Computed values

We ran PBE on Ga2AlP2As (Imm2, orthorhombic) and found that its calculated Eg^dir is 1.609 eV.
When titanium dioxide (Pnma, orthorhombic) is calculated with PBE, the calculated Eg^dir is 3.135 eV. When TiO2 (anatase, I41/amd) is measured, the smallest direct gap is 3.5 eV.